According to HSE06, Sc on Zr's site next to Ta on Zr's site in monoclinic ZrO2 (P21/c) (charge +1, spin 1/2, about C1 symmetry, nucleus: O with 1 Sc at 2.06 Å and 2 Zr at 2.07 to 2.12 Å, 2.84 Å from the atom with the most spin) has a ¹⁷O principal hyperfine coupling constant (smallest in magnitude) of -0.09 MHz, a principal component of A(¹⁷O) with the second-largest magnitude of 0.24 MHz, a largest-magnitude principal value of the ¹⁷O hyperfine tensor of -20.5 MHz and a core spin-polarisation contribution to A_iso(¹⁷O) of 5.71 MHz.
At the HSE06 level, a Cr_Ti center in anatase (TiO2) (charge -1, spin 3/2, about D2d symmetry, nucleus: O with 2 Ti at 1.90 to 1.91 Å and 1 Cr at 1.98 Å, 1.98 Å from the atom with the most spin, mean of 2 alike) shows a ¹⁷O principal hyperfine coupling constant (smallest in magnitude) of -0.70 MHz, a principal component of A(¹⁷O) with the second-largest magnitude of 1.41 MHz, a largest-magnitude principal value of the ¹⁷O hyperfine tensor of 4.13 MHz and a core spin-polarisation contribution to A_iso(¹⁷O) of 0.08 MHz.